DFT results

compound & system & method & remark & result \\
\hline
bare tungsten(110) & reaction Hf(OtBu)4 → C16H35HfO4* + H* (by C-H scission; Hf(OtBu)4 = tetrakis(tert-butoxo)hafnium) at a full inhibitor layer of (dimethylamino)trimethylsilane (bound by SiMe3(NMe2) → SiC5H14N* + ½ H2; 2.0 per nm²), 10 Pa gas pressure, 1.48 nm² cell & transition-state theory on rev-vdW-DF2//r2SCAN+rVV10 & not checked against measurements; with estimated vibrations & Arrhenius activation energy at 250 °C, relative to the adsorbed state 1.61 eV; log10 k$_{fwd}$ (k$_{fwd}$ in s⁻¹, adsorbed reactant) at 250 °C -5.7; log k$_b$ (base 10, backward reaction, s⁻¹) at 250 °C 3.3; log10 of the reactive sticking coefficient at 250 °C -21.5 \\
NH$_2$/NH-terminated amorphous Si$_3$N$_4$ (4.3 NH$_2$/nm², 4.3 NH/nm²) & reaction [C2H2N3]* + Mo(CO)6 → [C2H2N3]Mo(CO)5* + CO at a full inhibitor layer of 1,2,4-triazole (bound by triazole + NH2* → C2H2N3* + NH3; 3.4 per nm²), 10 Pa gas pressure, 1.16 nm² cell & transition-state theory on r2SCAN+rVV10 & not checked against measurements; its edge-sharing tetrahedra may be unusually reactive; one patch of a glass that a learned potential made; the slab has a lower form; with estimated vibrations & Arrhenius activation energy at 250 °C, relative to the adsorbed state 1.28 eV; log10 of the prefactor of the reaction from the adsorbed state in s⁻¹ at 250 °C 13.0; log10 k$_{fwd}$ (k$_{fwd}$ in s⁻¹, adsorbed reactant) at 250 °C 0.7; log k$_b$ (base 10, backward reaction, s⁻¹) at 250 °C 6.4; log10 of the reactive sticking coefficient at 250 °C -10.5 \\
bare copper(111) & reaction Hf(MeCp)2Me(OMe) → Hf(MeCp)2(OMe)* + Me* (Hf(MeCp)2Me(OMe) = methoxo(methyl)bis(methylcyclopentadienyl)hafnium) at a full inhibitor layer of acetylacetone (enol) (bound by Hacac → C5H7O2* + ½ H2; 2.7 per nm²), less one molecule per cell,, 10 Pa gas pressure, 1.48 nm² cell & transition-state theory on optB88-vdW//r2SCAN+rVV10 & not checked against measurements; a lower path may exist; from a constrained structure, not a true saddle; the inhibitors move aside, over an unknown barrier; with estimated vibrations & Arrhenius activation energy at 250 °C, relative to the adsorbed state 1.54 eV; log10 k$_{fwd}$ (k$_{fwd}$ in s⁻¹, adsorbed reactant) at 250 °C -3.2; log k$_b$ (base 10, backward reaction, s⁻¹) at 250 °C 4.6; log10 of the forward turnover frequency in s⁻¹ at 250 °C, neglecting the reverse reaction -6.1 \\
Si(100)-(2×1), with one H on each dimer atom & reaction Mo(MeCp)(CO)2(NO) → Mo(MeCp)(CO)(NO)* + CO (Mo(MeCp)(CO)2(NO) = dicarbonyl(methylcyclopentadienyl)(nitrosyl)molybdenum), 1.18 nm² cell, gas at 10 Pa & transition-state theory on r2SCAN+rVV10 & this method missed its lab check on sticking probabilities & Arrhenius activation energy at 250 °C, relative to the adsorbed state 1.46 eV; log10 of the prefactor of the reaction from the adsorbed state in s⁻¹ at 250 °C 12.7; log10 k$_{fwd}$ (k$_{fwd}$ in s⁻¹, adsorbed reactant) at 250 °C -1.4; log k$_b$ (base 10, backward reaction, s⁻¹) at 250 °C 4.6; log10 of the reactive sticking coefficient at 250 °C -14.7 \\
amorphous SiO$_2$ surface with an OH density of 4.1 nm⁻² & reaction O-H* + RuCp2 → O-Ru(C5H5)* + CpH (RuCp2 = bis(cyclopentadienyl)ruthenium) at a full inhibitor layer of bis(dimethylamino)dimethylsilane (bound by SiMe2(NMe2)2 + H* → SiC4H12N* + C2H7N; 2.1 per nm²), 10 Pa gas pressure, 1.45 nm² cell & transition-state theory on rev-vdW-DF2//r2SCAN+rVV10 & not checked against measurements; an unconfirmed saddle; one patch of a glass that a learned potential made; the slab has a lower form; with estimated vibrations & Arrhenius activation energy at 250 °C, relative to the adsorbed state 2.39 eV; log10 k$_{fwd}$ (k$_{fwd}$ in s⁻¹, adsorbed reactant) at 250 °C -11.5; log k$_b$ (base 10, backward reaction, s⁻¹) at 250 °C 7.6; log10 of the reactive sticking coefficient at 250 °C -22.3 \\
amorphous HfO2 with 6.7 OH per nm² & reaction O-H* + HfCl4 → O-HfCl3* + HCl at a full inhibitor layer of ethanethiol (bound by EtSH + OH* → C2H5S* + H2O; 3.3 per nm²), 1.19 nm² cell, gas at 10 Pa & transition-state theory on HSE06-D3(BJ)//r2SCAN+rVV10 & not checked against measurements; from a constrained structure, not a true saddle; one patch of a glass that a learned potential made; with estimated vibrations & Arrhenius activation energy at 250 °C, relative to the adsorbed state 0.70 eV; log10 k$_{fwd}$ (k$_{fwd}$ in s⁻¹, adsorbed reactant) at 250 °C 6.4; log10 of the reactive sticking coefficient at 250 °C 0.0 \\
bare ruthenium(0001) & reaction HfCp(NMe2)3 → C11H22HfN3* + H* (by C-H scission; HfCp(NMe2)3 = (cyclopentadienyl)tris(dimethylamido)hafnium) at a full inhibitor layer of hexanethiol (bound by HexSH → C6H13S* + ½ H2; 5.7 per nm²), less one molecule per cell,, 10 Pa gas pressure, 1.57 nm² cell & transition-state theory on r2SCAN+rVV10 & not checked against measurements; from a constrained structure, not a true saddle; with estimated vibrations & Arrhenius activation energy at 250 °C, relative to the adsorbed state 4.59 eV; log10 of the prefactor of the reaction from the adsorbed state in s⁻¹ at 250 °C 8.4; log10 k$_{fwd}$ (k$_{fwd}$ in s⁻¹, adsorbed reactant) at 250 °C -35.9; log10 of the reactive sticking coefficient at 250 °C -49.1 \\
amorphous Al$_2$O$_3$ surface with an OH density of 7.2 nm⁻² & reaction [C4H9O3P]H* + MoF6 → [C4H9O3P]MoF5* + HF at a full inhibitor layer of butylphosphonic acid (bound by BuPO3H2 + OH* → PC4H10O3* + H2O; 5.4 per nm²), 10 Pa gas pressure, 1.11 nm² cell & transition-state theory on rev-vdW-DF2//r2SCAN+rVV10 & not checked against measurements; one patch of a glass that a learned potential made; the reference layer relaxed to a lower form; the slab has a lower form; with estimated vibrations & Arrhenius activation energy at 400 °C, relative to the adsorbed state 1.55 eV; log10 k$_{fwd}$ (k$_{fwd}$ in s⁻¹, adsorbed reactant) at 400 °C -0.5; log k$_b$ (base 10, backward reaction, s⁻¹) at 400 °C 8.7; log10 of the reactive sticking coefficient at 400 °C -14.7 \\
bare molybdenum(110) & reaction RuCp2 → C10H9Ru* + H* (by C-H scission; RuCp2 = bis(cyclopentadienyl)ruthenium), 10 Pa gas pressure, 1.12 nm² cell & transition-state theory on r2SCAN+rVV10 & this method missed its lab check on sticking probabilities; crowded by its periodic images; the adsorbed molecule has a nearly broken bond & Arrhenius activation energy at 250 °C, relative to the adsorbed state 0.49 eV; log10 of the prefactor of the reaction from the adsorbed state in s⁻¹ at 250 °C 12.4; log10 k$_{fwd}$ (k$_{fwd}$ in s⁻¹, adsorbed reactant) at 250 °C 7.7 \\
Cu2O(100) with 5.6 bridging OH per nm² (a model of copper's native oxide) & reaction [C4H10O3P]* + Ru(tmm)(CO)3 → [C4H10O3P]Ru(tmm)(CO)2* + CO (Ru(tmm)(CO)3 = tricarbonyl(trimethylenemethane)ruthenium) at a full inhibitor layer of butylphosphonic acid (bound by BuPO3H2 + OH* → PC4H10O3* + H2O; 5.6 per nm²), 1.43 nm² cell, gas at 10 Pa & transition-state theory on HSE06-D3(BJ)//r2SCAN+rVV10 & not checked against measurements; from a constrained structure, not a true saddle; with estimated vibrations & Arrhenius activation energy at 250 °C, relative to the adsorbed state 7.33 eV; log10 k$_{fwd}$ (k$_{fwd}$ in s⁻¹, adsorbed reactant) at 250 °C -57.7; log10 of the reactive sticking coefficient at 250 °C -72.7 \\
bare TiN(100) & reaction Ru(EtCp)2 → C14H17Ru* + H* (by C-H scission, on the surface's metal atoms; Ru(EtCp)2 = bis(ethylcyclopentadienyl)ruthenium) at a full inhibitor layer of 1,3-dimethylimidazol-2-ylidene (bound by IMe → C5H7N2* + ½ H2; 3.4 per nm²), 1.78 nm² cell, gas at 10 Pa & transition-state theory on optB88-vdW//r2SCAN+rVV10 & not checked against measurements; its electronic state is in doubt; with estimated vibrations & Arrhenius activation energy at 250 °C, relative to the adsorbed state 1.94 eV; log10 k$_{fwd}$ (k$_{fwd}$ in s⁻¹, adsorbed reactant) at 250 °C -5.2 \\